Compound, Space group, Case, Functional, Enthalpy of solution of Se substituting for N [eV], Solution energy of Se on the N site at saturation [eV], Relaxation volume of Se on the N site [Å^3]
zeta-Mn2N, Pbcn, dilute Se solute, r²SCAN, 1.10, 2.95, 21.6